Calculated properties

r²SCAN+rVV10 run on one Ir atom on a free-standing h-BN monolayer with a four-atom vacancy (one B atom plus its three nearest neighbors removed) (remark: not checked against measurements; leaving the opening costs more) finished: barrier to pass through the sheet from where it lands = 0.01 eV
rev-vdW-DF2 on r²SCAN+rVV10 geometries run on single Mg atom on freestanding graphene with a four-atom vacancy (one C atom and its three neighbours missing) (remark: not checked against measurements; leaving the opening costs more) finished: barrier to pass through the sheet from where it lands = 0.02 eV
RPBE on r²SCAN+rVV10 geometries run on Sr adatom on suspended graphene with a double vacancy in which 4 of the edge carbons are substituted by O (remark: not checked against measurements; the highest hop lies on one face, not in the crossing) finished: barrier to pass through the sheet from where it lands = 1.72 eV
rev-vdW-DF2 on r²SCAN+rVV10 geometries run on lone In atom on a free-standing 1H-MoS₂ sheet, one layer thick, with Nb substituting for one Mo (remark: not checked against measurements) finished: barrier to pass through the sheet from where it lands = 8.11 eV
HSE06+rVV10 on r²SCAN+rVV10 geometries run on single Hf atom on freestanding monolayer h-BN with one B vacancy (remark: not checked against measurements; leaving the opening costs more) finished: barrier to pass through the sheet from where it lands = 2.27 eV
r²SCAN+rVV10 run on lone iridium adatom on suspended monolayer 1H-MoSe₂ with a molybdenum monovacancy (remark: not checked against measurements; a trap on the path costs more to leave; leaving the opening costs more) finished: barrier to pass through the sheet from where it lands = 0.12 eV
r²SCAN+rVV10 run on single Ru atom on S-deficient freestanding monolayer 1T-PtS₂, with a closest pair of S atoms removed from the top and bottom surfaces (remark: not checked against measurements; the empty opening is metastable; a trap on the path costs more to leave; assumes that the spin changes freely; leaving the opening costs more) finished: barrier to pass through the sheet from where it lands = 1.17 eV
rev-vdW-DF2 on r²SCAN+rVV10 geometries run on Nb adatom on suspended graphene with a double vacancy in which 4 of the edge carbons are substituted by N (remark: not checked against measurements; leaving the opening costs more) finished: barrier to pass through the sheet from where it lands = 0.74 eV
HSE06+rVV10 on r²SCAN+rVV10 geometries run on single Sc atom on unsupported 1H-phase MoSe₂ monolayer with a pore left by removing one Mo and its full shell of six Se (remark: not checked against measurements; may not be converged; the empty opening is metastable; assumes that the spin changes freely; leaving the opening costs more) finished: barrier to pass through the sheet from where it lands = 0.32 eV
HSE06+rVV10 on r²SCAN+rVV10 geometries run on Zr single atom on pristine 1H-phase MoTe₂ monolayer, free-standing (remark: not checked against measurements; the top is a crossing of two electronic states; a trap on the path costs more to leave; assumes that the spin changes freely) finished: barrier to pass through the sheet from where it lands = 0.39 eV
r²SCAN+rVV10 run on single Al atom on unsupported pristine trigonal-prismatic (1H) monolayer WSe₂ at 2% equibiaxial tensile strain (remark: not checked against measurements; the saddle is unconfirmed) finished: barrier to pass through the sheet from where it lands = 1.72 eV
RPBE on rev-vdW-DF2 geometries run on one Ti atom on suspended single-layer 1H-TaS₂ with two vertically aligned S vacancies, one per face (remark: not checked against measurements) finished: barrier to pass through the sheet from where it lands = 3.09 eV
r²SCAN+rVV10 run on single Zn atom on unsupported 1H-phase MoSe₂ monolayer with a pore left by removing one Mo and its full shell of six Se (remark: not checked against measurements; the empty opening is metastable; the atom falls into the opening, which then holds it; leaving the opening costs more) finished: barrier to pass through the sheet from where it lands = 0.00 eV
r²SCAN+rVV10 on rev-vdW-DF2 geometries run on one Cs atom on free-standing monolayer 1H-NbS2 with one S vacancy in the upper face (remark: not checked against measurements; noisy, as this method makes the sheet falsely magnetic) finished: barrier to pass through the sheet from where it lands (from above) = 8.23 eV, barrier to pass through the sheet from where it lands (from below) = 8.21 eV
RPBE on r²SCAN+rVV10 geometries run on one Cr atom on suspended single-layer 1H-MoS₂ with two vertically aligned S vacancies, one per face (remark: not checked against measurements; the top is a crossing of two electronic states; assumes that the spin changes freely) finished: barrier to pass through the sheet from where it lands = 2.80 eV
RPBE on r²SCAN+rVV10 geometries run on one Ir atom on free-standing monolayer 1H-MoS2 with two S vacancies, one in each face and as close as they can be, at 2% biaxial tension (remark: not checked against measurements; leaving the opening costs more) finished: barrier to pass through the sheet from where it lands = 1.05 eV